Calculated properties

low-density non-crystalline InGaZnO4 (mass density 4.75 g/cm³), O atom (bonded to 2 In and 1 Zn; to 2 In, 1 Ga and 1 Zn without the defect; 3.28 Å from the defect) at interstitial H (charge +1; as a hydroxyl; nearest metals In at 2.6 Å, In at 2.6 Å, Zn at 2.8 Å, In at 2.8 Å and Zn at 3.0 Å) | HSE06 on r2SCAN geometries (remark: such values missed their lab check; a learned potential made the glass) | quadrupole coupling C_Q of ¹⁷O: 4.67 MHz